crystal  system  functional  remark  result
bare Al(111)  ordered monolayer of the phosphonic acid C6H2F5O3P (R-PO(OH)2 → RPO3H* + ½ H2, R = pentafluorophenyl), 3.63 molecules per nm², 2 per cell  r²SCAN+rVV10 on rev-vdW-DF2 geometries  this kind of calculation missed its lab check; such changes were mostly too negative; a thicker slab binds a little more weakly  work function change upon coating -0.40 eV
interstitial O at the (101) twin boundary in MnP-type NiSi  one solute atom per 1.01 nm²  DFT (r2SCAN)  not checked against measurements; the fracture surfaces are metastable  Rice-Wang strengthening energy per solute atom (positive = strengthening, negative = embrittling), solute in its most stable site on either fracture surface -1.43 eV; work of separation with solute minus that without, per area (solute at the most stable site of either fracture surface) -0.23 J m⁻²; free-surface segregation energy from its most stable form, which pushes one Ni off its site into an interstice, in bulk NiSi (negative if bound) (solute at its most stable site on either fracture surface) -3.36 eV